Simulation summary

At the OFR2 level, cubic CoUBa2O6 (Fm-3m) shows a net magnetization of 0.10 μ_B/atom. At the HSE06 level, the neutral point defect V_In (next to 1 Ga, 1 S and 4 Te) in monoclinic GaIn3TeS3 (Pm) (32-atom cell, from the pure elements) (remark: doubtful: it includes the strain energy of another functional's geometry) shows a formation energy of 2.64 eV.